Simulation summary

Formula	Space group	Case	Theory	Remark	Result
HfCo2Ni2Ga3	P-4m2	-	MACE-MPA-0 (machine-learned potential)	doubtful: it relaxed to a cell whose proportions differ from the given one's by over 8%	formation energy referenced to the P4/mmm phases of HfCo4Ga3 and HfNi4Ga3 13.76 meV per atom
α-TiCr2	-	Ir on the Cr site, 1/16 substitution	DFT (r2SCAN)	-	density of electronic states g(E) within roughly 0.4 eV on either side of the Fermi level 0.636 states/eV per atom
BaSrAu4	Immm	(100) surface, 7.1 Å film	DFT (r2SCAN)	-	surface energy σ 0.77 J/m²
ordered Sc0.75Ga0.25N	P-43m	-	DFT (LDA)	-	volume 13.1 A^3/atom
WAs2	C2/m	Sb substituting for As (8-fold site), 1 in 24	r2SCAN-L	doubtful: it includes the strain energy of another functional's geometry	substitutional energy 0.64 eV
Co4Ni3Ag	P-4m2	Au substituting for Co (site 3 of 3), 1 in 16	DFT (PBEsol)	-	density of electronic states g(E) within roughly 0.4 eV on either side of the Fermi level 1.101 states/eV per atom; spin polarization near E_F -63.92 %; total spin magnetic moment of the cell 31.8 Bohr magnetons; maximum local spin moment 1.753 Bohr magnetons
AuTeH	P-1	neutral Te vacancy, 36-atom cell	rVV10	-	mean outward displacement of first-shell atoms from the defect site -0.115 Å; largest host-atom relaxation distance 1.352 Å
Hf2ZrN	Pnna	(100) surface, 11.1 Å film	hybrid DFT (HSE06)	doubtful: it includes the strain energy of another functional's geometry	surface energy σ 2.73 J/m²
Fr2AgGaF6	Fm-3m	Pb on the Ga site, 1/4 substitution	HISS	-	theoretical maximum gap around the Fermi energy 4.065 eV; maximum local spin moment 0.145 Bohr magnetons
CdO	Fm-3m	Na on the Cd site, dopant: Na, 6.25%	hybrid DFT (HSE06)	-	density of electronic states g(E) within roughly 0.4 eV on either side of the Fermi level 0.410 states/eV per atom
Zr2TaSiC4(11-20)	P3m1	film 6.8 angstroms in thickness	DFT (r2SCAN)	-	surface energy σ 1.61 J/m²
Bi3O4Br	P4/mmm	-	DFT (r2SCAN)	-	cell parameter a 3.949 Å; unit cell dimension c 9.349 Å